First-principles data

Compound & Symmetry & Functional & Lattice thermal conductivity along a at 300 K by the Boltzmann equation in r2SCAN [W/(m K)] & Lattice thermal conductivity along b at 300 K by the Boltzmann equation in r2SCAN [W/(m K)] & Lattice thermal conductivity along c at 300 K by the Boltzmann equation in r2SCAN [W/(m K)] & Free path beyond which half of the heat is carried at 300 K by the Boltzmann equation in r2SCAN [nm] & Mean lattice thermal conductivity with one isotope of each element at 300 K by the Boltzmann equation in r2SCAN [W/(m K)] & Share of the heat-carrying phonons' scattering that is by four-phonon collisions at 300 K by the Boltzmann equation in r2SCAN [%] \\
\hline
tetragonal Ga2SiTe & No. 122 & r2SCAN+rVV10 & 12.75 & 12.75 & 11.13 & 164.6 & 12.60 & 10.3 \\